First-principles data

PBEsol ΔSCF on r²SCAN+rVV10 geometries run on clean monoclinic HfO2(001) surface, Cl atom (bonded to Hf, and to Hf of the surface; one of 2 alike) of intact adsorbed HfCl4, surface coverage 0.95 nm⁻² (remark: not checked against measurements; the surface is metastable, as it has a lower form; partly dissociated, with a bond stretched by over 18%; a bond of the surface opens) finished: Cl 2p3/2 BE shift (reference: Cl attached to Hf in HfCl4 vapor) = -1.90 eV